{"formula": "BaMg3La2", "sg": "P4/mmm", "xc": "PBEsol", "electronic DOS in a window of about ±0.2 eV centered on the Fermi energy [states/eV per atom]": 0.926}
{"formula": "tetragonal strontium iridium germanide (SrIr2Ge2)", "sg": "I4/mmm", "xc": "HSE06", "electronic DOS in a window of about ±0.2 eV centered on the Fermi energy [states/eV per atom]": 0.201}
{"formula": "tetragonal intermetallic ZrPtPd2", "sg": "P4/mmm", "xc": "LDA", "remark": "doubtful: the average over energy may be far from the value at the Fermi level itself, and can even change the other way", "electronic DOS in a window of about ±0.2 eV centered on the Fermi energy [states/eV per atom]": 0.225, "avg. Fermi velocity vF [10⁵ m/s]": 3.387}
{"formula": "YScZn2", "sg": "P4/mmm", "xc": "LDA", "electronic DOS in a window of about ±0.2 eV centered on the Fermi energy [states/eV per atom]": 1.062, "avg. Fermi velocity vF [10⁵ m/s]": 2.328}
{"formula": "rhombohedral As4B2In3Sb", "sg": "R3m", "case": "constrained to the Ga3B2As4Sb lattice", "xc": "PBEsol+D3(BJ)-ATM", "electronic DOS in a window of about ±0.2 eV centered on the Fermi energy [states/eV per atom]": 0.188}
{"formula": "D022 Ni3Ta", "sg": "I4/mmm", "case": "biaxial ε∥ = +1.2%, (100) plane", "xc": "PBEsol", "electronic DOS in a window of about ±0.2 eV centered on the Fermi energy [states/eV per atom]": 0.377, "avg. Fermi velocity vF [10⁵ m/s]": 4.357, "E(ε) − E(0) [meV/atom]": 2.992, "mean in-plane stress σ∥ (positive = tensile) [GPa]": 3.265}
{"formula": "tetragonal palladium tin silicide (Pd5SnSi)", "sg": "P4/mmm", "xc": "r²SCAN+SOC", "electronic DOS in a window of about ±0.2 eV centered on the Fermi energy [states/eV per atom]": 0.143}
{"formula": "orthorhombic Al2As2InP", "sg": "Immm", "xc": "HSE06", "electronic DOS in a window of about ±0.2 eV centered on the Fermi energy [states/eV per atom]": 0.306}
{"formula": "LaCuNiGe2", "sg": "I-4m2", "case": "on the lattice of LaCuAuGe2", "xc": "r²SCAN+rVV10", "electronic DOS in a window of about ±0.2 eV centered on the Fermi energy [states/eV per atom]": 0.487}
{"formula": "orthorhombic intermetallic Hf2TaSn", "sg": "Cmcm", "xc": "PBEsol", "electronic DOS in a window of about ±0.2 eV centered on the Fermi energy [states/eV per atom]": 0.741, "Hill-averaged shear modulus GH [GPa]": 54.09, "Hill-averaged Young's modulus [GPa]": 143.8, "Hill-averaged Poisson ratio": 0.330, "longitudinal acoustic velocity (polycrystalline average) [km/s]": 3.948, "transverse wave speed cT in a polycrystalline solid [km/s]": 1.990}
{"formula": "trigonal MoNbS3Se", "sg": "P3m1", "case": "uniaxial strain ε = -0.75% along [11-20]", "xc": "SCAN+rVV10", "remark": "doubtful: the cell isn't fully relaxed", "electronic DOS in a window of about ±0.2 eV centered on the Fermi energy [states/eV per atom]": 0.470, "E(ε) − E(0) [meV/atom]": 0.800, "uniaxial stress (+ tensile, − compressive) [GPa]": -1.291}
{"formula": "orthorhombic intermetallic V5Zn", "sg": "Cmmm", "case": "constrained to the V5Au lattice", "xc": "vdW-DF", "electronic DOS in a window of about ±0.2 eV centered on the Fermi energy [states/eV per atom]": 1.168}
{"formula": "orthorhombic cobalt gallium boride (Co3Ga2B2)", "sg": "Cmmm", "case": "constrained to the Co3Al2B2 lattice", "xc": "HSE06", "electronic DOS in a window of about ±0.2 eV centered on the Fermi energy [states/eV per atom]": 0.352}
{"formula": "tetragonal intermetallic NbVAl2", "sg": "I4/mmm", "xc": "r2SCAN", "electronic DOS in a window of about ±0.2 eV centered on the Fermi energy [states/eV per atom]": 0.566, "avg. Fermi velocity vF [10⁵ m/s]": 4.780, "intraband plasma frequency ωp (isotropic average) [eV]": 5.142, "intraband plasma frequency ωp (E ∥ ab) [eV]": 4.511, "Drude ħω_p (c-axis component) [eV]": 6.215, "ρ0λ averaged over transport directions [10⁻¹⁶ Ω m²]": 10.22}
{"formula": "tetragonal intermetallic WRu3Al2", "sg": "P4/mmm", "case": "biaxial ε∥ = +2%, (100) plane", "xc": "optB88-vdW", "electronic DOS in a window of about ±0.2 eV centered on the Fermi energy [states/eV per atom]": 0.576, "mean in-plane stress σ∥ (positive = tensile) [GPa]": 6.887}
{"formula": "SrAg2PbS4", "sg": "I-42m", "case": "+1.5% uniaxial strain along [100]", "xc": "WC", "electronic DOS in a window of about ±0.2 eV centered on the Fermi energy [states/eV per atom]": 0.573, "E(ε) − E(0) [meV/atom]": 1.330, "uniaxial stress (+ tensile, − compressive) [GPa]": 1.220}
{"formula": "tetragonal Al3P5Sb2", "sg": "I-4m2", "case": "at 3 gigapascals", "xc": "LDA", "electronic DOS in a window of about ±0.2 eV centered on the Fermi energy [states/eV per atom]": 0.147}
{"formula": "tetragonal scandium silicide (Sc2Si)", "sg": "P4/nmm", "xc": "PBEsol", "electronic DOS in a window of about ±0.2 eV centered on the Fermi energy [states/eV per atom]": 0.854, "intraband plasma frequency ωp (isotropic average) [eV]": 2.554, "intraband plasma frequency ωp (E ∥ ab) [eV]": 2.636, "Drude ħω_p (c-axis component) [eV]": 2.383, "ρ0λ averaged over transport directions [10⁻¹⁶ Ω m²]": 19.27, "basal-plane ρλ [10⁻¹⁶ Ω m²]": 17.29}
{"formula": "tetragonal intermetallic Ti2AuAg3", "sg": "P4mm", "xc": "PBEsol+SOC", "electronic DOS in a window of about ±0.2 eV centered on the Fermi energy [states/eV per atom]": 0.612, "maximum spin magnetic moment on a single atom [μB]": 0.400, "magnitude of the largest atomic orbital magnetic moment [μB]": 0.030}
{"formula": "trigonal intermetallic MgYIr2Ga2", "sg": "P-3m1", "xc": "BLYP", "electronic DOS in a window of about ±0.2 eV centered on the Fermi energy [states/eV per atom]": 0.380}
{"formula": "Ti4Ni3Cu", "sg": "Pmmm", "xc": "optB88-vdW", "electronic DOS in a window of about ±0.2 eV centered on the Fermi energy [states/eV per atom]": 1.410}
{"formula": "rhombohedral Al2BGa2Sb5", "sg": "R3m", "xc": "HSE06", "electronic DOS in a window of about ±0.2 eV centered on the Fermi energy [states/eV per atom]": 0.020}
{"formula": "tetragonal intermetallic Mg4PdAl", "sg": "I422", "xc": "PBEsol", "electronic DOS in a window of about ±0.2 eV centered on the Fermi energy [states/eV per atom]": 0.323, "intraband plasma frequency ωp (isotropic average) [eV]": 5.842, "intraband plasma frequency ωp (E ∥ ab) [eV]": 5.949, "Drude ħω_p (c-axis component) [eV]": 5.623, "ρ0λ averaged over transport directions [10⁻¹⁶ Ω m²]": 13.49, "basal-plane ρλ [10⁻¹⁶ Ω m²]": 12.98}
{"formula": "orthorhombic cobalt nitride (Co2N)", "sg": "Pnnm", "case": "biaxial ε∥ = +0.8%, (001) plane", "xc": "LDA", "electronic DOS in a window of about ±0.2 eV centered on the Fermi energy [states/eV per atom]": 0.855, "E(ε) − E(0) [meV/atom]": 1.310, "mean in-plane stress σ∥ (positive = tensile) [GPa]": 3.306}